CCSD(T)//ωB97X-D3(BJ) predicts that the gas-phase silylation reaction Nb(CH3)3Cl2 + SiH4 → Nb(SiH3)(CH3)2Cl2 + CH4 (remark: not checked against measurements) has a reaction enthalpy at 298 K of -20.3 kJ/mol. ωB97M-V//PBE0-D3(BJ) gives the gas-phase reaction Sb(NiPr2)3 → Sb(NHiPr)(NiPr2)2 + propene (remark: not checked against measurements) a reaction enthalpy at 298 K of 47.3 kJ/mol, a Gibbs energy of reaction at 298 K and 1 bar of -14 kJ/mol, a Gibbs energy of reaction at 500 K and 1 bar of -55 kJ/mol and a Gibbs energy of reaction at 700 K and 1 bar of -95 kJ/mol.